Calculated properties

Q: What does r²SCAN give for Ir3NpO12Rb2 (R-3m)?
A: The field gradient Vzz (Rb) is 0.32 ×10²¹ V/m², the field gradient's asymmetry (Rb) is 0.73, the quadrupole coupling size (Rb) is 1.04 MHz and the highest NQR line (Rb) is 0.566 MHz.

Q: What does r²SCAN give for MgPt6W (P4/mmm)?
A: The field gradient Vzz (Mg) is 0.34 ×10²¹ V/m², the field gradient's asymmetry (Mg) is 0.00, the quadrupole coupling size (Mg) is 1.62 MHz, the highest NQR line (Mg) is 0.487 MHz, the field gradient Vzz (W) is 2.35 ×10²¹ V/m² and the field gradient's asymmetry (W) is 0.00.

Task: estimate the r²SCAN result for BaRh4P2 (P42/mnm).
Answer: field gradient Vzz (P) -1.86 ×10²¹ V/m² and field gradient's asymmetry (P) 0.88

Task: estimate the r²SCAN result for Hf3Ir2Mn (P4/mmm).
Answer: field gradient Vzz (Mn) 2.00 ×10²¹ V/m², field gradient's asymmetry (Mn) 0.00, quadrupole coupling size (Mn) 16.0 MHz and highest NQR line (Mn) 4.79 MHz

Q: What does r2SCAN+U+rVV10 give for Br6CsNiRu (P312)?
A: The field gradient Vzz (Cs) is -7.92 ×10²¹ V/m², the field gradient's asymmetry (Cs) is 0.02, the quadrupole coupling size (Cs) is 0.657 MHz, the highest NQR line (Cs) is 0.141 MHz, the field gradient Vzz (Ni) is 0.88 ×10²¹ V/m² and the field gradient's asymmetry (Ni) is 0.10.

Q: What does r²SCAN give for Cu2Hf (I4/mmm)?
A: The field gradient Vzz (Hf) is 10.7 ×10²¹ V/m², the field gradient's asymmetry (Hf) is 0.00, the quadrupole coupling size (Hf) is 874 MHz, the highest NQR line (Hf) is 187 MHz, the field gradient Vzz (Cu) is 2.93 ×10²¹ V/m² and the field gradient's asymmetry (Cu) is 0.00.

Q: What does r²SCAN give for Cu4Dy4K2Se9 (C2/m)?
A: The field gradient Vzz (K) is -0.84 ×10²¹ V/m², the field gradient's asymmetry (K) is 0.00, the quadrupole coupling size (K) is 1.22 MHz and the highest NQR line (K) is 0.612 MHz.

Task: estimate the r2SCAN+rVV10 result for CrSc2Se6Tl3 (C2/m).
Answer: field gradient Vzz (Sc) 0.40 ×10²¹ V/m², field gradient's asymmetry (Sc) 0.90, quadrupole coupling size (Sc) 2.12 MHz, highest NQR line (Sc) 0.415 MHz, field gradient Vzz (Cr) 0.89 ×10²¹ V/m² and field gradient's asymmetry (Cr) 0.85